Computed values

T2-MgAl2C2 [P-3m1], (10-11) surface, 10.5 Å film; GGA-PBE; conduction band minimum below the vacuum level 2.02 eV
Bi₂OS₂, ultrathin sheet; r²SCAN; conduction band minimum below the vacuum level 3.22 eV